We ran r2SCAN with semicore states on an O atom (bonded to 2 In and 1 Zn at 1.98 to 2.09 Å) in amorphous InGaZnO_x (In/Ga/Zn molar ratio 2/1/2) (no defects, quench #7) (remark: such values missed their lab check; a learned potential made the glass) and found that its ¹⁷O quadrupole coupling C_Q (eQV_zz/h) is 4.25 MHz.

We ran LAK on r2SCAN geometries on an O atom (bonded to 3 In at 2.04 to 2.11 Å) in a-In-Ga-O (cation ratio In:Ga = 1:1) (no defects, quench #5) (remark: such values missed their lab check; a learned potential made the glass) and found that its ¹⁷O quadrupole coupling C_Q (eQV_zz/h) is 3.65 MHz.